Task: estimate the scalar-relativistic r²SCAN result for the Li + Ag system (two neutral atoms in free space) (collision: head-on, energy: CM frame, electronic state: lowest found) (remark: not checked against measurements).
Answer: distance of closest approach (at 1000 eV) 0.3255 Å and distance of closest approach (at 3000 eV) 0.1928 Å